Computed values

According to optB88-vdW//rev-vdW-DF2, CH2CCHC(a) → CH2C(a) + CHC(a) on nitrogen-precovered iridium (111) at 3.9 N nm⁻² (A = 1.03 nm²) (remark: the same calculation in rev-vdW-DF2 missed its lab check on clean surfaces' barriers) has a forward activation barrier from the adsorbed reactant of 1.46 eV, an E_a,rev (from separately adsorbed products) of 1.01 eV and a coverage-induced shift of the transition-state energy from its clean-surface value, both relative to the gas phase of 0.80 eV.